{"compound": "rutile GeO2", "space_group": "P42/mnm", "system": "As on Ge's site, charge -1, atom: O with 2 Ge at 1.84 to 1.85 Å and 1 As at 2.03 Å, 2.0 Å from the defect", "method": "r2SCAN ΔSCF", "remark": "such values missed their lab check", "ΔE_B(O 1s) relative to the perfect crystal [eV]": -1.10, "initial-state component of the oxygen 1s XPS chemical shift, referenced to the defect-free host [eV]": -0.78, "core-hole screening component of the oxygen 1s XPS chemical shift vs. the defect-free crystal [eV]": -0.32}
{"compound": "a-InGaZnO4", "system": "O atom (neighbours Ga at 1.89 Å (which has 4 O), Ga at 1.90 Å (4 O), In at 2.28 Å (6 O)), quenched, defect-free, sample ID 5", "method": "LAK ΔSCF on r2SCAN geometries", "remark": "not checked against measurements; a learned potential made the glass", "O 1s core-level shift (CLS) from the mean O binding energy in the pristine film [eV]": 0.22}
{"compound": "amorphous In-Ga-Zn oxide (In:Ga:Zn = 1:1:4)", "system": "O atom (neighbours Zn at 1.94 Å (which has 4 O), Zn at 1.95 Å (4 O), Zn at 2.01 Å (4 O), Zn at 2.02 Å (3 O); 2.6 Å from the defect) at an O vacancy (charge 0; the missing O was bonded to 1 In and 3 Zn; nearest metals Zn at 1.5 Å, Zn at 1.7 Å, In at 1.9 Å, Zn at 2.5 Å and Zn at 3.6 Å)", "method": "HSE06 ΔSCF on r2SCAN geometries", "remark": "not checked against measurements; a learned potential made the glass", "O 1s core-level shift (CLS) from the mean O binding energy in the pristine film [eV]": -0.15}
{"compound": "cation-terminated In0.5Ga0.5As(001)/Al2O3 heterostructure", "system": "O atom (bonded to 3 Al at 1.83 to 1.90 Å; 2.6 Å from the defect's centre; 4.1 Å into the amorphous Al2O3 from the interface) at an O vacancy (charge 0; 5.8 Å into the amorphous Al2O3 from the interface) in a stack", "method": "PBEsol ΔSCF on HSE06 geometries", "remark": "atoms' shifts narrowly missed their lab check; one small model of the interface; the alloy is an ordered stand-in", "change in the same atom's O 1s binding energy on introducing the defect [eV]": 0.00, "O 1s chemical shift due to initial-state effects, relative to the same atom in the defect-free system [eV]": 0.10, "core-hole screening contribution to the O 1s shift with respect to the same atom in the absence of the defect [eV]": -0.10}
{"compound": "hydroxyl-terminated wurtzite ZnO(0001) with bridging OH at a surface density of 5.6 nm⁻²", "system": "O atom (in C2H5O3Zn; bonded to H and O; accepting an H bond from O, donating an H bond to O) of the adsorbed product of the step O-ZnEt* + O3 → O-Zn(CH2CH2-OOOH)* (earlier: ZnEt2 binds at O-H and loses Et as C2H6), areal coverage of 0.92 per square nanometer", "method": "r2SCAN ΔSCF on r2SCAN+rVV10 geometries", "remark": "not checked against measurements; the slab has an unscreened polarization field; the product may have lower forms; less sure, as electrons probably drifted into a level that the hole pulls down", "ΔBE(O 1s) vs. O bonded to O in O3(g) [eV]": -5.84, "final-state effect on the oxygen 1s core-level shift from oxygen bonded to another O atom in an isolated O3 molecule [eV]": -2.34}
{"compound": "α-cristobalite SiO2(101) with 4.9 single silanols per nm²", "system": "O atom (in C3H7Cl3MoO; bonded to C and Mo) of the adsorbed product of the step O-MoCl4* + iPrOH → O-MoCl3(OiPr)* + HCl (earlier: MoCl5 binds at O-H and loses Cl as HCl), coverage 0.61 per nm²", "method": "r2SCAN ΔSCF on r2SCAN+rVV10 geometries", "remark": "not checked against measurements; the product may have lower forms", "core-level O 1s binding-energy shift (relative to O bonded to H and C in gaseous iPrOH) [eV]": -0.67, "initial-state part of the O 1s shift (relative to O bonded to H and C in gaseous iPrOH) [eV]": 2.27, "final-state (screening) part of the O 1s shift (relative to O bonded to H and C in gaseous iPrOH) [eV]": -2.94}
{"compound": "monoclinic HfO2(001) slab supported on non-crystalline SiO2", "system": "O atom (bonded to 1 Si at 1.63 Å and 2 Hf at 2.02 to 2.35 Å; 3.3 Å from the defect's centre; at the interface) at an O vacancy (charge -1; spin moment 1 μB; 0.2 Å into the monoclinic HfO2 from the interface) in a stack", "method": "HSE06 ΔSCF", "remark": "atoms' shifts narrowly missed their lab check; one small model of the interface; the mean of any spin-split line", "change in the same atom's O 1s binding energy on introducing the defect [eV]": -0.35}
{"compound": "HfO2 on In-terminated InP(001)", "system": "O atom (bonded to 4 Hf at 2.17 to 2.28 Å; 1.7 Å into the amorphous HfO2 from the interface) in a stack", "method": "HSE06 ΔSCF", "remark": "atoms' shifts narrowly missed their lab check; one small model of the interface", "O 1s BE shift (reference: mean peak position inside the amorphous HfO2 film) [eV]": -0.04}
{"compound": "beta-trisilicon tetranitride", "space_group": "P6_3/m, No. 176", "system": "complex of O replacing N and a Si-on-N antisite defect, charge -2, on the N site with 3 Si at 1.73 to 1.74 Å, atom: O with 2 Si at 1.63 to 1.64 Å, part of the defect", "method": "PBEsol ΔSCF on r2SCAN geometries", "remark": "such values missed their lab check", "ΔE_B(O 1s) relative to O_N (q = +1) [eV]": -4.23}
{"compound": "In-Ga-Zn oxide (amorphous, 1:2:1 metal atomic ratio)", "system": "O atom (neighbours Ga at 1.86 Å (which has 4 O), In at 2.13 Å (5 O), In at 2.23 Å (5 O), In at 2.31 Å (6 O); 2.62 Å from the defect) at an O vacancy (charge +2; the missing O was bonded to 1 In and 2 Ga; nearest metals Ga at 2.0 Å, In at 2.4 Å, Ga at 2.6 Å, Zn at 2.6 Å and In at 3.2 Å)", "method": "HSE06 ΔSCF on r2SCAN geometries", "remark": "not checked against measurements; a learned potential made the glass; includes a lasting rearrangement of the glass; without the cell's charged background, about 0.2 eV higher per unit of positive charge", "O 1s core-level shift (CLS) from the mean O binding energy in the pristine film [eV]": 0.26}
{"compound": "a-HfO2-coated MoS2 monolayer", "system": "O atom (bonded to 5 Hf at 2.10 to 2.71 Å; 4.4 Å from the defect's centre; 4.7 Å into the amorphous HfO2 from the interface) at an O vacancy (charge +2; 2.1 Å into the amorphous HfO2 from the interface) in a stack", "method": "r2SCAN ΔSCF on HSE06+D3(BJ) geometries", "remark": "atoms' shifts narrowly missed their lab check; one small model of the interface", "change in the same atom's O 1s binding energy on introducing the defect [eV]": 0.40}
{"compound": "β-gallium sesquioxide", "system": "complex of F replacing O and a H interstitial, charge 0, on the O site with 3 Ga at 1.84 to 1.94 Å, atom: O with 3 Ga at 1.84 to 1.87 Å, 2.3 Å from the defect", "method": "PBEsol ΔSCF on r2SCAN geometries", "remark": "such values missed their lab check", "O 1s binding energy shift with respect to the corresponding site in the pristine bulk [eV]": -0.63, "O 1s binding energy minus its site-averaged value in the defect-free lattice [eV]": -0.52}
{"compound": "amorphous HfO2 layer between (001)-oriented TaN electrodes with an additional 4.8 oxygen atoms per square nanometre", "system": "O atom (bonded to 3 Hf at 2.00 to 2.13 Å; 2.4 Å from the defect's centre; 4.1 Å into the amorphous HfO2 from the electrode's outer plane) at interstitial O (2.2 Å into the amorphous HfO2 from the electrode's outer plane) in a stack", "method": "LAK ΔSCF on r2SCAN geometries", "remark": "atoms' shifts narrowly missed their lab check; one small model of the interface; the stack has a lower, rebuilt form", "change in the same atom's O 1s binding energy on introducing the defect [eV]": -0.32}
{"compound": "gallium zinc oxide (amorphous, 1 Ga per 1 Zn)", "system": "O atom (neighbours Ga at 1.83 Å (which has 4 O), Zn at 1.93 Å (4 O), Zn at 1.97 Å (5 O)), quenched, defect-free, sample ID 1", "method": "LAK ΔSCF on r2SCAN geometries", "remark": "not checked against measurements; a learned potential made the glass", "O 1s core-level shift (CLS) from the mean O binding energy in the pristine film [eV]": -0.33}
{"compound": "In-Ga-Zn oxide (amorphous, 1:1:2 metal atomic ratio)", "system": "O atom (neighbours Ga at 1.85 Å (which has 4 O), In at 2.08 Å (5 O), In at 2.19 Å (4 O); 3.57 Å from the defect) at an O vacancy (charge 0; the missing O was bonded to 1 In, 1 Ga and 2 Zn; nearest metals Zn at 1.6 Å, In at 1.9 Å, Zn at 2.3 Å, Ga at 2.5 Å and Zn at 3.2 Å)", "method": "r2SCAN ΔSCF", "remark": "not checked against measurements; a learned potential made the glass; it may ionize in a larger cell; includes a lasting rearrangement of the glass", "O 1s core-level shift (CLS) from the mean O binding energy in the pristine film [eV]": -0.23}
{"compound": "a-Al2O3 between two W(110) contacts (6.2 extra O/nm²)", "system": "O atom (bonded to 3 Al at 1.76 to 1.84 Å; 5.3 Å into the amorphous Al2O3 from the electrode's outer plane) in a stack", "method": "r2SCAN ΔSCF", "remark": "atoms' shifts narrowly missed their lab check; one small model of the interface; the stack has a lower, rebuilt form; the shift's zero is unsure by a few tenths of an eV", "O 1s peak shift toward higher binding energy from the average position in a-Al2O3 at 3 to 5.5 Å from the metal surface [eV]": 0.28}
{"compound": "In-Ga-Zn oxide (amorphous, 1:3:6 metal atomic ratio)", "system": "O atom (neighbours Zn at 1.82 Å (which has 4 O), Ga at 1.82 Å (4 O), Zn at 1.94 Å (4 O); 3.88 Å from the defect) at an O vacancy holding one H (charge -1; as H on metal; the missing O was bonded to 1 In, 2 Ga and 1 Zn; nearest metals Ga at 1.7 Å, Ga at 1.7 Å, Zn at 1.9 Å, In at 2.6 Å and Ga at 3.2 Å)", "method": "LAK ΔSCF on r2SCAN geometries", "remark": "not checked against measurements; a learned potential made the glass; metals trap two of the electrons, and in HSE06 such forms are almost never as stable as charge +1; without the cell's charged background, about 0.2 eV higher per unit of positive charge", "O 1s core-level shift (CLS) from the mean O binding energy in the pristine film [eV]": -0.37}
{"compound": "HfSiO4/Si(001)", "system": "O atom (bonded to 2 Si at 1.64 to 1.65 Å with an angle of 141°; 0.1 Å into the Si from the interface) in a stack", "method": "PBEsol ΔSCF on HSE06 geometries", "remark": "atoms' shifts narrowly missed their lab check; one small model of the interface; includes this model's interface dipole", "O 1s BE shift (reference: mean peak position inside the amorphous HfSiO4 film) [eV]": -0.40, "initial-state contribution to the O 1s core-level shift relative to the mean line inside the amorphous HfSiO4 [eV]": 0.17, "electronic relaxation contribution to the O 1s BE shift from the average over interior oxygen atoms of the amorphous HfSiO4 [eV]": -0.57}
{"compound": "Si(100)-(2×1), with one OH and one H on each dimer, and every OH on the same side of the row", "system": "O atom (bonded to Mo; one of 2 alike) of intact adsorbed MoO2Cl2, coverage 0.85 per nm²", "method": "PBEsol ΔSCF on r2SCAN+rVV10 geometries", "remark": "not checked against measurements; at best metastable, as a reacted form is lower; less sure, as electrons probably drifted into a level that the hole pulls down", "O 1s binding energy shift relative to O bonded to Mo in gas-phase MoO2Cl2 [eV]": -3.24}
{"compound": "indium zinc oxide (amorphous, 1 In per 5 Zn)", "system": "O atom (neighbours Zn at 2.00 Å (which has 4 O), Zn at 2.00 Å (3 O), Zn at 2.03 Å (4 O), In at 2.19 Å (6 O); 2.61 Å from the defect) at interstitial H (charge -1; as H on metal; nearest metals Zn at 1.7 Å, Zn at 1.7 Å, In at 2.7 Å, In at 3.0 Å and Zn at 3.0 Å)", "method": "HSE06 ΔSCF on r2SCAN geometries", "remark": "not checked against measurements; a learned potential made the glass; usually not the lowest form at this charge; without the cell's charged background, about 0.2 eV higher per unit of positive charge", "O 1s core-level shift (CLS) from the mean O binding energy in the pristine film [eV]": -0.26}
{"compound": "bare Si0.5Ge0.5(100), with buckled dimers (p(2×2))", "system": "O atom (bonded to H and C) of intact adsorbed acetic acid, coverage 0.82 per nm²", "method": "HSE06 ΔSCF on r2SCAN+rVV10 geometries", "remark": "not checked against measurements; one random arrangement of the alloy; less sure, as electrons probably drifted into a level that the hole pulls down", "O 1s core-level shift (CLS) from the O with H and C as bonded neighbors in an isolated AcOH molecule [eV]": -1.13}
{"compound": "amorphous Al2O3 layer between (001)-oriented TiN electrodes with an additional 5.2 oxygen atoms per square nanometre", "system": "O atom (bonded to 1 H at 1.00 Å and 3 Al at 1.91 to 2.09 Å; bonded to the added H; 3.5 Å into the amorphous Al2O3 from the electrode's outer plane) at interstitial H (2.5 Å into the amorphous Al2O3 from the electrode's outer plane) in a stack", "method": "r2SCAN ΔSCF", "remark": "atoms' shifts narrowly missed their lab check; one small model of the interface; the stack has a lower, rebuilt form", "change in the same atom's O 1s binding energy on introducing the defect [eV]": 2.29}
{"compound": "SiO2 on Si(001) (model 3)", "system": "O atom (bonded to 2 Si at 1.64 to 1.65 Å with an angle of 141°; 0.4 Å into the Si from the interface) in a stack", "method": "HSE06 ΔSCF", "remark": "atoms' shifts narrowly missed their lab check; one small model of the interface; includes this model's interface dipole", "O 1s BE shift (reference: mean peak position inside the amorphous SiO2 film) [eV]": -1.39}
{"compound": "amorphous HfO2/amorphous In2O3 heterostructure", "system": "O atom (bonded to 1 H at 0.97 Å and 2 In at 2.17 to 2.18 Å; bonded to the added H; 5.6 Å into the amorphous In2O3 from the interface) at an O vacancy with added 2 H (charge +4; 2.1 Å into the amorphous In2O3 from the interface) in a stack", "method": "HSE06 ΔSCF", "remark": "atoms' shifts narrowly missed their lab check; one small model of the interface; the passivant doesn't stay bonded at the defect", "ΔBE(O 1s) vs. the interior mean of defect-free amorphous In2O3 [eV]": 2.58}